Calculated properties

We ran HSE on polar orthorhombic (Pca21) HfO2 with Sr on 6.25% of the cation sites and compensating vacancies on 3.12% of the O sites, with the dopants filling adjacent cation planes in turn, normal to the polar phase's b axis (at zero stress, Hf30Sr2O62 supercell without domain walls, tensor axes: 1 long axis, 3 along P (P = 0 in fluorite)) (remark: not checked against measurements) and found that its e33 is -1.53 C/m², its e31 is -2.51 C/m², its e32 is -1.63 C/m², its e15 is -0.69 C/m² and its e24 is 0.22 C/m².
When an interstitial lithium atom at a (110)-oriented antiphase boundary in GaAs in F-43m (with an in-plane translation away from the ideal structure, q = +1) is calculated with PBEsol on rescaled r²SCAN geometries (VASP) (remark: not checked against measurements), the defect–fault interaction energy at the energetically preferred fault site, negative if attractive is 0.038 eV and the E_seg at the most stable site near the fault, negative for binding is -0.014 eV.
When a Zr_{Sc} center in bixbyite Sc2O3 (Wyckoff 8a site, 6-fold coordinated by O, mean neighbour distance 2.12 Å) is calculated with r²SCAN with HSE06 band edges + a polaron self-interaction correction (remark: a charge may not be stable; this method missed its lab check on levels), the ZPL for capture of a valence-band hole (initial charge state 0) is 4.91 eV, the relaxation energy for hole capture in charge state 0 is 0.89 eV, the average phonon energy for hole capture in charge state 0 is 71 meV, the lower-bound Huang-Rhys factor for capture of a hole by the defect with charge 0 is 12.6, the classical barrier for nonradiative hole capture in charge state 0 is 4.51 eV and the FWHM at 300 K of the luminescence from hole capture by a centre of charge 0 is 0.63 eV.
We ran HSE on H_{i}-H_{i} in monoclinic HfO2 in P21/c (charge -1, spin 1/2, about Ci symmetry, nucleus: O with 4 Hf at 2.13 to 2.24 Å, 4.08 Å from the atom with the most spin, mean of 2 alike) (remark: this charge is never the stable one) and found that its isotropic ¹⁷O HFCC is -3.19 MHz, its electron–nuclear dipolar coupling constant T for ¹⁷O (A∥ = A_iso + 2T) is -0.74 MHz, its ¹⁷O NQCC is -0.60 MHz, its asymmetry of the EFG tensor is 0.50, its net spin within the atom's Voronoi cell is 0.007 electrons and its p-orbital spin population in the atom's PAW sphere is 0.002 electrons.
We ran rev-vdW-DF2//r²SCAN+rVV10 on WCl6 adsorbed on hydroxylated α-Al2O3(0001), with 15.3 bridging OH per nm² (coverage 0.73 per nm², intact) (remark: not checked against measurements; the gap nearly closes, so it's sensitive to the cell and method) and found that its adsorbate binding energy Eb (more negative = stronger binding) is -0.50 eV.
When Si(111), with one H on each top Si atom, after adsorbing 10.4 H per nm² (1.15 nm² cell) is calculated with r²SCAN+rVV10 (remark: a rebuilt layer, which a real surface needn't reach; from a provisional projection), the mean ICOHP in the starting surface of the silicon–silicon back bonds that remain intact, surface Si subsequently bonded to 1 added H is -5.54 eV and the mean ICOHP of remaining silicon–silicon back bonds after the modification at surface Si attached to 1 added H is -5.59 eV.
When perovskite SrTiO3 with 1 Ti vacancy and 2 O vacancies in 8 formula units (lowest arrangement found, stress-free, space group P1, pseudocubic axes a ≤ b ≤ c) is calculated with PBEsol on r²SCAN+rVV10 geometries (remark: this method missed its lab check), the optical dielectric constant along the a axis is 5.40, the ε∞ along b is 5.38 and the ε∞ along c is 5.32.
We ran HISS on a threefold-coordinated Ge with two Si and one Ge neighbours and an unpaired dangling bond, near SiO2 on relaxed Si0.5Ge0.5(001) (0.9 Å into the Si0.5Ge0.5 from interface 1, total charge 0, reaction: Ge• + H2O → Ge-OH + H) (remark: one path at one site in one model; the released atom ends up bonded, not free; the products have a lower arrangement; not checked against measurements) and found that its final-state energy on the reaction path, measured from the unreacted neutral dangling bond and isolated H2O is 0.68 eV.
We ran r²SCAN on Be on Ga's site next to C on O's site in β-Ga2O3 in C2/m (charge +3, at a 6-fold site of Ga and a 4-fold site of O, C1 but nearly Cs symmetry, local vibrational mode: the 3rd highest of 3, mainly a stretch of O-Be) (remark: its lab check passed, but had no case like this) and found that its harm. freq. is 903 cm-1 and its ω_harm (¹⁶O→¹⁸O, one O at 1.56 Å from defect Be) is 889 cm-1.
When tetrakis(dimethylamido)hafnium adsorbed on a full inhibitor layer of butanethiol (bound by BuSH → C4H9S* + ½ H2; 5.6 per nm²) on bare Cu(110) (1.08 nm² cell) is calculated with r²SCAN+rVV10, the shortest H(molecule)–H(inhibitor) distance is 2.21 Å, the h(Hf) of the precursor above the uppermost heavy atom of the unperturbed layer is 3.8 Å and the sum of the Bader net atomic charges over the adsorbed molecule is 0.01 e.
We ran optB88-vdW//rev-vdW-DF2 on the elementary step CH3CH2CH3* + * → CH3CH2CH2* + H* on θ-CuAl2(001) with Al termination (remark: the same calculation in rev-vdW-DF2 missed its lab check) and found that its activation barrier relative to the adsorbed reactant is 1.48 eV and its transition-state energy relative to the gas-phase reactant is 1.13 eV.
We ran transition-state theory on RPBE//r²SCAN+rVV10 on the reaction Si2H6(g) → SiH3* + SiH3* (dissociative adsorption; SiH3 goes to the Si atom and SiH3 to the Ge atom) at two neighbouring rebonded atoms at a step's foot (bare Si and bare Ge) on otherwise H-covered Si(001)-2×1 with rebonded SB steps (4.73 nm² cell) (remark: r2SCAN+rVV10 missed its lab check on barriers) and found that its log10 of the reaction rate per free site in s⁻¹ from the gas at 1 Torr and 400 °C is -2.2, its log10 of the reaction rate per free site in s⁻¹ from the gas at 1 Torr and 600 °C is -1.2, its log10 of the reaction rate per free site in s⁻¹ from the gas at 1 Torr and 800 °C is -0.5 and its log10 of the reaction rate per free site in s⁻¹ from the gas at 1 Torr and 1000 °C is 0.0.